First-principles data

Calculations on a C atom (bonded to 3 H and C; one of 4 alike) of intact adsorbed Zr(NEtMe)4 on clean (111) surface of iridium (adsorbate coverage of 0.63 per nm²) with RPBE ΔSCF on r²SCAN+rVV10 geometries (remark: its lab check passed, but had no case like this; a charge-transfer final state, so the main line may lie higher) yield a C 1s binding energy (referenced to the Fermi level, calibrated to one measured line) of 284.65 eV.
Calculations on a C atom (bonded to 3 H and C) of intact adsorbed BuNH2 on SiO2 (amorphous, 4.1 surface F per nm²) (adsorbate coverage of 0.69 per nm²) with HSE06 ΔSCF on r²SCAN+rVV10 geometries (remark: its lab check passed, but had no case like this; one small patch, and a learned potential made the glass; the surface is metastable, as it has a lower form) yield a C 1s binding energy (referenced to the vacuum level of the adsorbate-free surface, calibrated to one measured line) of 290.79 eV.
With RPBE ΔSCF on r²SCAN+rVV10 geometries, we obtain for a C atom (in C9H15Pt; bonded to H, 2 C and Pt; one of 2 alike) of the adsorbed product of the step Pt(MeCp)Me3 → C9H15Pt* + H* (Pt(MeCp)Me3 dissociates at a C-H bond of the ring's methyl) on clean (111) surface of platinum (adsorbate coverage of 0.94 per nm²) (remark: its lab check passed, but had no case like this; the program warned about the relaxation's electronic state; the product may have lower forms) a C 1s binding energy (referenced to the Fermi level, calibrated to one measured line) of 284.40 eV.
With HSE06 ΔSCF on r²SCAN+rVV10 geometries, we obtain for a C atom (in C6H17N2Si; bonded to 3 H and Si) of reacted SiMe2(NMe2)2 (split into C6H17N2Si (on N and Si) and H (on N)) on bare β-Si3N4(0001) (coverage 0.67 per nm²) (remark: its lab check passed, but had no case like this; the surface is metastable, as it has a lower form; other products may be lower) a C 1s binding energy (referenced to the vacuum level of the adsorbate-free surface, calibrated to one measured line) of 289.99 eV.
Calculations on a C atom (bonded to 3 H and Si; C-Si 1.85 Å; one of 2 alike) of intact adsorbed SiMe3(NMe2) on bare Si(111), with adatoms and rest atoms (2×2) (coverage 0.65 per nm²) with HSE06 ΔSCF on r²SCAN+rVV10 geometries (remark: its lab check passed, but had no case like this; the real surface's full reconstruction is left out) yield a C 1s binding energy (referenced to the vacuum level of the adsorbate-free surface, calibrated to one measured line) of 289.79 eV.
With PBEsol ΔSCF on r²SCAN+rVV10 geometries, we obtain for a C atom (bonded to 3 H and N; one of 6 alike) of intact adsorbed Al(NMe2)3 on hydroxylated monoclinic HfO2(-111), with 2.3 terminal OH and 2.3 bridging OH per nm² (coverage 0.76 per nm²) (remark: its lab check passed, but had no case like this) a C 1s binding energy (referenced to the vacuum level of the adsorbate-free surface, calibrated to one measured line) of 289.66 eV.
With HSE06 ΔSCF on r²SCAN+rVV10 geometries, we obtain for a C atom (in C3H9Si; bonded to 3 H and Si; one of 3 alike) of reacted SiMe3Cl (split into C3H9Si (on O) and Cl (on Zr)) on clean (001) face of ZrO2 in the monoclinic phase (adsorbate coverage of 0.93 per nm²) (remark: its lab check passed, but had no case like this; the surface is metastable, as it has a lower form; other products may be lower) a C 1s binding energy (referenced to the vacuum level of the adsorbate-free surface, calibrated to one measured line) of 289.27 eV.
Calculations on a C atom (bonded to 3 H and N; C-N 1.46 Å; one of 5 alike) of intact adsorbed SiH(NMe2)3 on clean C54-TiSi2(001) slab (adsorbate coverage of 0.64 per nm²) with r²SCAN ΔSCF on r²SCAN+rVV10 geometries (remark: its lab check passed, but had no case like this; the thin slab distorts; the surface is metastable, as it has a lower form; the hole is probably overscreened in this small cell) yield a C 1s binding energy (referenced to the Fermi level, calibrated to one measured line) of 286.48 eV.
Calculations on a C atom (in C8H22N2Si; bonded to 3 H and C; C-C 1.52 Å; one of 5 alike) of reacted SiH2(NHtBu)2 (turned into C8H23N2Si (with H from the slab, on Ru)) on Ru(0001), with a full layer of H in fcc hollows (coverage 0.63 per nm²) with PBEsol ΔSCF on r²SCAN+rVV10 geometries (remark: its lab check passed, but had no case like this; other products may be lower; the hole is probably overscreened in this small cell) yield a C 1s binding energy (referenced to the Fermi level, calibrated to one measured line) of 285.27 eV.
Calculations on a C atom (bonded to 2 O and C) of intact adsorbed acetic acid on clean Cu2O(111) surface (adsorbate coverage of 0.81 per nm²) with HSE06 ΔSCF on r²SCAN+rVV10 geometries (remark: its lab check passed, but had no case like this; another termination may be more stable; the surface is metastable, as it has a lower form; includes a rearrangement of the slab; less sure, as electrons probably drifted into a level that the hole pulls down) yield a C 1s binding energy (referenced to the vacuum level of the adsorbate-free surface, calibrated to one measured line) of 294.09 eV.
Calculations on a C atom (bonded to 3 H and C; one of 2 alike) of intact adsorbed ZnEt2 on amorphous InGaZnO4 with 6.9 OH per nm² (coverage 0.43 per nm²) with r²SCAN ΔSCF on r²SCAN+rVV10 geometries (remark: its lab check passed, but had no case like this; one small patch, and a learned potential made the glass; the surface is metastable, as it has a lower form) yield a C 1s binding energy (referenced to the vacuum level of the adsorbate-free surface, calibrated to one measured line) of 289.10 eV.
With HSE06 ΔSCF on r²SCAN+rVV10 geometries, we obtain for a C atom (in C4H10Al; bonded to 3 H and C; C-C 1.55 Å) of reacted AlEt3 (split into C4H10Al (on Al and N) and C2H5 (on Al)) on clean AlN(10-10) surface (adsorbate coverage of 1.08 per nm²) (remark: its lab check passed, but had no case like this; other products may be lower) a C 1s binding energy (referenced to the vacuum level of the adsorbate-free surface, calibrated to one measured line) of 289.95 eV.
Calculations on a C atom (bonded to 3 H and N; one of 4 alike) of intact adsorbed W(NtBu)2(NMe2)2 on clean MgO(100) surface (adsorbate coverage of 0.57 per nm²) with HSE06 ΔSCF on r²SCAN+rVV10 geometries (remark: its lab check passed, but had no case like this) yield a C 1s binding energy (referenced to the vacuum level of the adsorbate-free surface, calibrated to one measured line) of 289.79 eV.
With PBEsol ΔSCF on r²SCAN+rVV10 geometries, we obtain for a C atom (bonded to O and Ni, and to Ni of the surface; one of 2 alike) of intact adsorbed Ni(CO)4 on bare NiSi(010), in the setting Pnma, whose b is the shortest axis (coverage 0.89 per nm²) (remark: its lab check passed, but had no case like this; the thin slab distorts; the surface is metastable, as it has a lower form; partly dissociated, with a bond stretched by over 18%; at best metastable, as a reacted form is lower) a C 1s binding energy (referenced to the Fermi level, calibrated to one measured line) of 286.13 eV.
With r²SCAN ΔSCF on r²SCAN+rVV10 geometries, we obtain for a C atom (in C6H16N2Zr; bonded to 3 H and N; one of 2 alike) of the adsorbed product of the step O-H* + O-Zr(NEtMe)3* → (O)2Zr(NEtMe)2* + HNEtMe (earlier: Zr(NEtMe)4 binds at O-H and loses NEtMe as HNEtMe) on hydroxyl-covered hexagonal La2O3(0001) bearing 10.0 OH groups per square nanometer (adsorbate coverage of 0.83 per nm²) (remark: its lab check passed, but had no case like this; one of several forms of this termination; the surface is metastable, as it has a lower form; the product may have lower forms; a little less sure, as it converged slowly) a C 1s binding energy (referenced to the vacuum level of the adsorbate-free surface, calibrated to one measured line) of 289.03 eV.
Calculations on a C atom (in C4H10N; bonded to 2 H, N and C; one of 2 alike) of the adsorbed product of the step SiH2(NEt2)2 → SiH2(NEt2)* + NEt2* on bare Ge(100) slab with p(2×2) dimer buckling (adsorbate coverage of 0.78 per nm²) with HSE06 ΔSCF on r²SCAN+rVV10 geometries (remark: its lab check passed, but had no case like this; the product may have lower forms) yield a C 1s binding energy (referenced to the vacuum level of the adsorbate-free surface, calibrated to one measured line) of 290.15 eV.
Calculations on a C atom (in C7H12NOZr; bonded to H, 2 C and Zr; one of 5 alike) of the adsorbed product of the step O-Zr(C5H5)(NMe2)2* + H2O → O-Zr(C5H5)(NMe2)(OH)* + HNMe2 (earlier: ZrCp(NMe2)3 binds at O-H and loses NMe2 as HNMe2) on amorphous Ta2O5 surface with OH at an areal density of 4.7 nm⁻² (adsorbate coverage of 0.79 per nm²) with PBEsol ΔSCF on r²SCAN+rVV10 geometries (remark: its lab check passed, but had no case like this; one small patch, and a learned potential made the glass; the surface is metastable, as it has a lower form; the product may have lower forms) yield a C 1s binding energy (referenced to the vacuum level of the adsorbate-free surface, calibrated to one measured line) of 289.80 eV.
With r²SCAN ΔSCF on r²SCAN+rVV10 geometries, we obtain for a C atom (in C10H14CuO4; bonded to O and 2 C; one of 4 alike) of the adsorbed product of the step Cu(acac)2 → Cu(acac)* + acac* on clean (111) surface of copper (adsorbate coverage of 1.14 per nm²) (remark: its lab check passed, but had no case like this; the product may have lower forms) a C 1s binding energy (referenced to the Fermi level, calibrated to one measured line) of 285.90 eV.
With PBEsol ΔSCF on r²SCAN+rVV10 geometries, we obtain for a C atom (bonded to O and W, and to 2 Ta of the surface; one of 2 alike) of intact adsorbed W(CO)6 on clean cubic TaN(100) in a distorted geometry (adsorbate coverage of 0.65 per nm²) (remark: its lab check passed, but had no case like this; the thin slab distorts; the surface is metastable, as it has a lower form; a lower magnetic state wasn't used; the slab is probably too thin, so it may be 0.4 eV off) a C 1s binding energy (referenced to the Fermi level, calibrated to one measured line) of 284.68 eV.
Calculations on a C atom (bonded to 2 C and N) of intact adsorbed aniline on hydroxyl-terminated alpha-Al2O3(0001) with 5.1 terminal and 5.1 bridging OH groups per square nanometer (adsorbate coverage of 0.73 per nm²) with r²SCAN ΔSCF on r²SCAN+rVV10 geometries (remark: at best metastable, as a reacted form is lower; a bond of the surface opens) yield a C 1s binding energy (referenced to the vacuum level of the adsorbate-free surface, calibrated to one measured line) of 292.25 eV.
Calculations on a C atom (bonded to 2 H, C and S) of intact adsorbed EtSH on pristine wurtzite ZnO(10-10) (adsorbate coverage of 0.75 per nm²) with HSE06 ΔSCF on r²SCAN+rVV10 geometries (remark: its lab check passed, but had no case like this; at best metastable, as a reacted form is lower) yield a C 1s binding energy (referenced to the vacuum level of the adsorbate-free surface, calibrated to one measured line) of 291.34 eV.